Calculations on atomic N adsorbed on TiN(111), with a full layer of O in the places of the next N, and H on one O in three (adsorbate loading of 1.08 per nm²) with vdW-DF2 (remark: an idealized termination; a bond of the surface opens) yield a shortest bond from adsorbate N to surface Ti of 1.89 Å.
Calculations on atomic N adsorbed on fluorinated anatase TiO2(101), with 5.2 terminal F and 5.2 bridging F per nm² (adsorbate loading of 0.86 per nm²) with r2SCAN+rVV10 (remark: a bond of the surface opens) yield a shortest bond from adsorbate N to surface Ti of 2.01 Å and a shortest bond from adsorbate N to surface O of 1.29 Å.